amorphous InGaZnO4 of low density (4.75 g/cm³), Zn atom (neighbours O at 1.90, 1.94, 1.95 and 2.25 Å; nearest metal Ga at 3.06 Å; 2.4 Å from the defect) at interstitial H (charge +1; as a hydroxyl; nearest metals Zn at 2.4 Å, Zn at 2.4 Å, Ga at 2.7 Å, In at 2.9 Å and Zn at 3.4 Å); LAK on r²SCAN geometries (remark: such values missed their lab check; a learned potential made the glass); quadrupole coupling C_Q of ⁶⁷Zn: 28.4 MHz; field-gradient asymmetry η: 0.40